Computed values

| compound | space group | theory | ρ [g cm⁻³] | cohesive energy (E_coh) [eV atom⁻¹] | total density of states (TDOS) at EF [per eV per atom] |
|---|---|---|---|---|---|
| trigonal YFe2S2 | P-3m1 | DFT (r2SCAN) | 5.40 | 4.80 | 0.656 |